Simulation summary

| Formula | System | Functional | Remark | Result |
|---|---|---|---|---|
| Si-terminated TaSi$_{2}$(10-12) slab with O substituted at one Si site 1.9 Å below the surface | relaxed O position: off-site | r²SCAN+rVV10 on rescaled rev-vdW-DF2 geometries | the same calculation in rev-vdW-DF2 missed its lab check on pure metals | substitution energy (O taken from gaseous H2O minus H2, Si returned to solid Si) 1.48 eV; segregation energy (from the like site 4.2 Å deep, negative if this site is favored) -1.22 eV |
| gaseous SiCl3(OSiH3) | name: trichloro(siloxy)silane | ωB97X-D3(BJ) | - | Hirshfeld charge on the central Si atom 0.42 e; Hirshfeld charge on each Cl atom -0.09 e; Hirshfeld charge on the siloxo ligand -0.14 e |
| CH$_{3}$NC(CH$_{3}$)NCH$_{2}$ adsorbed on Al$_{3}$Sc(111) exposing both Al and Sc atoms | - | rev-vdW-DF2 | - | zero-point energy change on adsorption 0.04 eV; net Bader charge on the adsorbate -1.63 e; work function change on adsorption (one adsorbate per 1.16 nm²) -1.10 eV; highest harmonic wavenumber of the adsorbate 3062 cm-1 |
| gas-phase reaction cyclo[CH(SiCl3)CHCHCHCH] → Cp + SiCl3 | - | ωB97M(2)//PBE0-D3(BJ) | not checked against measurements | reaction enthalpy at 298 K 326.2 kJ/mol |